## Zr2NbMoC3 (R3m)
r²SCAN results
heat of formation: -0.61 eV atom⁻¹

## NbOBr2I (C2/m, monoclinic)
HSE06+D3(BJ) results
heat of formation: -1.51 eV atom⁻¹

## LaRhAs (P63/mmc)
r²SCAN results
heat of formation: -1.27 eV atom⁻¹

## Al6P2AsSb3 (P3m1), on the lattice of Ga6P2AsSb3
HISS+SOC results
calculated direct gap E_g,dir: 1.229 eV

## Rb2InScS4 (P-3m1)
HISS results
calculated direct gap E_g,dir: 3.677 eV

## LaCrO4 (I41/a)
HSE results
maximum local spin moment: 0.838 μ_B

## Zn-La-Y-Al compound ZnLaYAl (F-43m, cubic)
LAK results
calculated energy band gap: 0.00 eV

## C15 ZrCo2 (Fd-3m), +0.8% uniaxial strain along [001]
HSE results
calculated energy band gap: 0.00 eV

## Ta2O5 (Pmmn), -2% biaxial strain in the (001) plane
r²SCAN+SOC results
calculated energy band gap: 3.17 eV
experimental value: unstrained Ta2O5 (phase not stated): band gap 4.0 eV (approximate)

## Ru-Rh-In-Sn compound RuRhInSn (F-43m, cubic)
PET-OMat-S (machine-learned potential) results
remark: without LO-TO splitting
top zone-centre optical mode: 167 1/cm

## BaSrLaTaO6 (R3)
r²SCAN results
remark: doubtful
direction-averaged hole mass m_h (harmonic mean): 2.106 m0

## SiC (P3m1), -1.5% biaxial strain in the (11-20) plane
HSEsol results
wavenumber of the lowest-lying optical phonon at the Brillouin zone centre (negative if imaginary): 169.7 1/cm